isolated neutral Y–Tl diatomic system, for the lowest-energy unrestricted determinant found by scalar-relativistic r2SCAN -> total spin squared ⟨S²⟩ at an interatomic distance of 0.35 Å 0.00, total spin squared ⟨S²⟩ at an interatomic distance of 0.4 Å 6.02, total spin squared ⟨S²⟩ at an interatomic distance of 0.45 Å 12.01, total spin squared ⟨S²⟩ at an interatomic distance of 0.5 Å 6.01, total spin squared ⟨S²⟩ at an interatomic distance of 0.6 Å 6.02, total spin squared ⟨S²⟩ at an interatomic distance of 0.7 Å 2.01
isolated neutral Cs–Hg diatomic system, for the lowest-energy unrestricted determinant found by scalar-relativistic r2SCAN -> total spin squared ⟨S²⟩ at an interatomic distance of 1.5 Å 0.76, total spin squared ⟨S²⟩ at an interatomic distance of 1.6 Å 0.76, total spin squared ⟨S²⟩ at an interatomic distance of 1.8 Å 0.76, total spin squared ⟨S²⟩ at an interatomic distance of 2 Å 0.76, total spin squared ⟨S²⟩ at an interatomic distance of 2.2 Å 0.76, total spin squared ⟨S²⟩ at an interatomic distance of 2.4 Å 0.76
isolated neutral Kr–Cd diatomic system, for the lowest-energy unrestricted determinant found by scalar-relativistic r2SCAN -> total spin squared ⟨S²⟩ at an interatomic distance of 0.3 Å 2.00, total spin squared ⟨S²⟩ at an interatomic distance of 0.35 Å 0.00, total spin squared ⟨S²⟩ at an interatomic distance of 0.4 Å 2.00, total spin squared ⟨S²⟩ at an interatomic distance of 0.45 Å 6.00, total spin squared ⟨S²⟩ at an interatomic distance of 0.5 Å 2.01, total spin squared ⟨S²⟩ at an interatomic distance of 0.6 Å 2.02
isolated neutral Br–Te diatomic system, for the lowest-energy unrestricted determinant found by scalar-relativistic r2SCAN -> total spin squared ⟨S²⟩ at an interatomic distance of 0.7 Å 3.76, total spin squared ⟨S²⟩ at an interatomic distance of 0.8 Å 0.76, total spin squared ⟨S²⟩ at an interatomic distance of 0.9 Å 0.76, total spin squared ⟨S²⟩ at an interatomic distance of 1 Å 0.76, total spin squared ⟨S²⟩ at an interatomic distance of 1.1 Å 0.76, total spin squared ⟨S²⟩ at an interatomic distance of 1.2 Å 0.76
isolated neutral Y–Cs diatomic system, for the lowest-energy unrestricted determinant found by scalar-relativistic r2SCAN -> total spin squared ⟨S²⟩ at an interatomic distance of 0.35 Å 2.01, total spin squared ⟨S²⟩ at an interatomic distance of 0.4 Å 2.01, total spin squared ⟨S²⟩ at an interatomic distance of 0.45 Å 2.01, total spin squared ⟨S²⟩ at an interatomic distance of 0.5 Å 2.09, total spin squared ⟨S²⟩ at an interatomic distance of 0.6 Å 1.05, total spin squared ⟨S²⟩ at an interatomic distance of 0.7 Å 0.00
an isolated pair of neutral Sn and Ta atoms, lowest electronic state found, spin-unrestricted by scalar-relativistic r2SCAN -> total spin squared ⟨S²⟩ at an interatomic distance of 1.5 Å 3.79, total spin squared ⟨S²⟩ at an interatomic distance of 1.6 Å 3.80, total spin squared ⟨S²⟩ at an interatomic distance of 1.8 Å 1.40, total spin squared ⟨S²⟩ at an interatomic distance of 2 Å 1.44, total spin squared ⟨S²⟩ at an interatomic distance of 2.2 Å 1.39, total spin squared ⟨S²⟩ at an interatomic distance of 2.4 Å 3.83
isolated neutral Si–Ru diatomic system, for the lowest-energy unrestricted determinant found by scalar-relativistic r2SCAN -> total spin squared ⟨S²⟩ at an interatomic distance of 1.8 Å 2.03, total spin squared ⟨S²⟩ at an interatomic distance of 2 Å 2.08
an isolated pair of neutral Rh and Tl atoms, lowest electronic state found, spin-unrestricted by scalar-relativistic r2SCAN -> total spin squared ⟨S²⟩ at an interatomic distance of 1.5 Å 0.00, total spin squared ⟨S²⟩ at an interatomic distance of 1.6 Å 0.00, total spin squared ⟨S²⟩ at an interatomic distance of 1.8 Å 0.00, total spin squared ⟨S²⟩ at an interatomic distance of 2 Å 0.30, total spin squared ⟨S²⟩ at an interatomic distance of 2.2 Å 2.01, total spin squared ⟨S²⟩ at an interatomic distance of 2.4 Å 2.01
an isolated pair of neutral B and Co atoms, lowest electronic state found, spin-unrestricted by scalar-relativistic r2SCAN -> total spin squared ⟨S²⟩ at an interatomic distance of 0.1 Å 2.00, total spin squared ⟨S²⟩ at an interatomic distance of 0.125 Å 2.00, total spin squared ⟨S²⟩ at an interatomic distance of 0.15 Å 2.00, total spin squared ⟨S²⟩ at an interatomic distance of 0.2 Å 2.00, total spin squared ⟨S²⟩ at an interatomic distance of 0.25 Å 0.00, total spin squared ⟨S²⟩ at an interatomic distance of 0.3 Å 0.00
isolated neutral Se–Zr diatomic system, for the lowest-energy unrestricted determinant found by scalar-relativistic r2SCAN -> total spin squared ⟨S²⟩ at an interatomic distance of 2.2 Å 2.02
isolated neutral Sc–Fe diatomic system, for the lowest-energy unrestricted determinant found by scalar-relativistic r2SCAN -> total spin squared ⟨S²⟩ at an interatomic distance of 0.2 Å 3.77, total spin squared ⟨S²⟩ at an interatomic distance of 0.25 Å 0.76, total spin squared ⟨S²⟩ at an interatomic distance of 0.3 Å 0.77, total spin squared ⟨S²⟩ at an interatomic distance of 0.35 Å 0.77, total spin squared ⟨S²⟩ at an interatomic distance of 0.4 Å 3.75, total spin squared ⟨S²⟩ at an interatomic distance of 0.45 Å 3.75
isolated neutral B–Mn diatomic system, for the lowest-energy unrestricted determinant found by scalar-relativistic r2SCAN -> total spin squared ⟨S²⟩ at an interatomic distance of 1.4 Å 2.63, total spin squared ⟨S²⟩ at an interatomic distance of 1.5 Å 6.23, total spin squared ⟨S²⟩ at an interatomic distance of 1.6 Å 6.40